## Si, N interstitial, charge -1, C2 symmetry, local vibrational mode: the 2nd highest of 2
r²SCAN results
harmonic frequency: 666 cm⁻¹
harmonic vibrational frequency (64-site supercell, single k-point): 679 cm⁻¹
harmonic frequency ω with nitrogen-15 substituted for the defect's nitrogen-14 atom: 662 cm⁻¹

## OH-terminated α-cristobalite SiO2(101) with 4.9 single Si-OH groups per nm², band of the rock of CH3 bonded to N (the 2nd highest in wavenumber of 3 such; one mode per cell) at the reacting site after the step O-H* + Mo(NtBu)2(NMe2)2 → O-Mo(NtBu)2(NMe2)* + HNMe2, A_cell = 1.6 nm²
PBEsol results
remark: such values missed their lab check in r2SCAN+rVV10; the product may have lower forms
harmonic vibrational frequency: 1092 cm⁻¹